DFT results

crystal; space group; case; method; bulk modulus [GPa]
monoclinic LiNbB₃H; Cm, No. 8; without spin polarization; DFT-r2SCAN; 98
tetragonal BaLaFe₂O₆; P4/mmm, No. 123; -; r²SCAN+U; 173
Ti2BS; P-3m1; -; DFT-PBE; 140
rhombohedral LiCd₄Bi₃; R-3m, No. 166; -; DFT-r2SCAN; 31
Ti6AgAu; P4/mmm; no spin; DFT-r2SCAN; 127
cubic LiIr₂Sn; Fm-3m, No. 225; -; DFT-r2SCAN; 196
orthorhombic BaB₂Se₆; Cmce, No. 64; -; DFT-r2SCAN; 25
cubic Ba₂HgPb; Fm-3m, No. 225; -; r²SCAN+rVV10; 29
monoclinic K₂Ti₅O₈N₂; Cm, No. 8; -; r²SCAN+rVV10; 89
VReO6; R3; -; r²SCAN+rVV10; 55
tetragonal CsCuBr₃ (cesium tribromocuprate(II)); I4/mcm, No. 140; -; r²SCAN+rVV10; 21
Pd2CdAs; Cmcm; -; DFT-r2SCAN; 119